Calculated properties

Within r2SCAN, Co2B in I4/mcm is found to have a total magnetic moment per atom of 0.89 μ_B/atom. Measurements on Co2B (I4/mcm) find a saturation moment per atom of 0.507 μB (Al2Cu type, bulk magnetic measurements).
Fe₂TiGa in Fm3̄m, #225 (compare: mixture) was studied in LDA against the same mixture, where its energy above the competing phase assemblage in the local-density approximation equals -132 meV/atom.
CsKSr2Cl6 in R3 was studied in r2SCAN+rVV10, where its total magnetic moment per atom equals 0.00 μ_B/atom.
Within PBE, PbF₃ in R3̄, #148 is found to have a calculated density of 7.32 g/cc, a decomposition energy (negative if stable) of 63 meV/atom and a crystal binding energy relative to isolated atoms of 3.66 eV/atom.
TiFe₂P₂ in P3̄m1, #164 was studied in r2SCAN, where its calculated density equals 5.45 g/cc, its decomposition energy (negative if stable) equals 132 meV/atom, its crystal binding energy relative to isolated atoms equals 4.80 eV/atom and its Fermi-level density of states equals 0.74 per eV per atom.
Within an independent-particle absorption spectrum (r2SCAN+rVV10, shifted to G0W0's gap), LiInP2Se6 in P-31c (gap: G0W0, wavelength: 475, thickness: 500) is found to have a calculated absorption onset relative to the band gap of 0.65 eV, an index of refraction at 475 nm of 3.02 and a Δn at 475 nm of 0.499.
Co₃Be₂P in P3̄m1, #164 was studied in r2SCAN, where its mean atomic volume equals 8.9 Å3/atom.
Within r2SCAN, Sr₂CaBN₃ in P4/mmm, #123 is found to have a mean atomic volume of 16.5 Å3/atom.